Formula	System	Method	Remark	Quadrupole interaction constant C_Q of the ⁷¹Ga nucleus [MHz]
amorphous gallium zinc oxide with an atomic Ga:Zn ratio of 5:1	Ga atom (bonded to 5 O at 1.90 to 1.97 Å), sample 3, generated by quenching, no defect introduced	HSE06 on r2SCAN geometries	such values missed their lab check; a learned potential made the glass	18.5
Ga$_2$O$_3$ in the amorphous phase	Ga atom (bonded to 5 O; 3.82 Å from the defect) at interstitial H (charge -1; as H on metal; nearest metals Ga at 1.6 Å, Ga at 2.5 Å, Ga at 3.0 Å, Ga at 3.2 Å and Ga at 3.3 Å)	LAK on r2SCAN geometries	such values missed their lab check; a learned potential made the glass; usually not the lowest form at this charge; includes a lasting rearrangement of the glass	11.5